r2SCAN gives BaSrDy4O8 (Pmc21) a rigidity modulus of 66 GPa and a Young modulus of 170 GPa.